Within r2SCAN+rVV10, C15H17NO4 (space group P-1) is found to have a hole effective mass along a of 3.9 m_e.
BeCl2·4H2O (space group P21/c) was studied in r2SCAN+rVV10, where its hole eff. mass (c direction) equals 3.8 m_e and its effective mass of holes in the b direction equals 15 m_e.
Within r2SCAN+rVV10, C12H36AlCl3O6S6 (space group R-3) is found to have a hole eff. mass (ab plane) of 24 m_e and a hole eff. mass (c direction) of 15 m_e.
Y4CoSe3 (space group P2/c) was studied in r²SCAN, where its hole eff. mass (6° from a) equals 1.2 m_e, its effective mass of holes in the b direction equals 1.5 m_e and its valence-band hole effective mass at an angle of 6° to the reciprocal axis c* equals 2.9 m_e.
CuCo(PO4)2 (space group P2_1/m) was studied in r2SCAN+U, where its effective mass of holes in the b direction equals 2.3 m_e and its hole effective mass along [10−1] equals 36 m_e.
Rb2Na2OsO6 (space group C2/m) was studied in r²SCAN, where its effective mass of holes in the b direction equals 8.7 m_e and its hole effective mass at 11 degrees from the direction perpendicular to the bc plane equals 20 m_e.
Within r2SCAN+rVV10, Rb2K5O2Br3 (space group I4/mmm) is found to have a hole eff. mass (ab plane) of 1.3 m_e.
BeSiAsP (space group I2_12_12_1) was studied in r²SCAN, where its hole effective mass along a equals 0.38 m_e, its effective mass of holes in the b direction equals 0.39 m_e and its hole eff. mass (c direction) equals 0.41 m_e.